{"compound": "SrZn2As2", "space_group": "P-3m1", "method": "r2SCAN", "formation energy from the elements [eV/atom]": -0.81}
{"compound": "BaAlH₅", "space_group": "Pna2₁", "method": "r2SCAN", "formation energy from the elements [eV/atom]": -0.44}
{"compound": "Sc₃RuC₄", "space_group": "Immm", "method": "LDA", "formation energy from the elements [eV/atom]": -0.58}
{"compound": "BiOF", "space_group": "Pbcm", "method": "r2SCAN", "formation energy from the elements [eV/atom]": -1.95}
{"compound": "ordered Mg₀.₅Zn₀.₅O₂H₂", "space_group": "P3̄m1", "method": "rev-vdW-DF2", "formation energy from the elements [eV/atom]": -1.50}
{"compound": "TaSb", "space_group": "P6̄m2", "method": "r2SCAN+rVV10", "formation energy from the elements [eV/atom]": 0.00}
{"compound": "CaAcSnH", "space_group": "P4/nmm", "method": "r2SCAN+rVV10", "formation energy from the elements [eV/atom]": -0.77}
{"compound": "SrZnSiTe₄", "space_group": "I222", "method": "r2SCAN+rVV10", "formation energy from the elements [eV/atom]": -0.75}
{"compound": "SiN", "space_group": "P6₃/mmc", "method": "r2SCAN+rVV10", "formation energy from the elements [eV/atom]": -0.87}
{"compound": "CsBr2F", "space_group": "P4/mmm", "method": "rev-vdW-DF2", "formation energy from the elements [eV/atom]": -1.43}
{"compound": "Mg₃Rh₃Pb", "space_group": "R3̄m", "method": "r2SCAN", "formation energy from the elements [eV/atom]": -0.44}
{"compound": "HgTi₂Si₂N₅", "space_group": "R3̄m", "method": "PBEsol", "formation energy from the elements [eV/atom]": -1.26}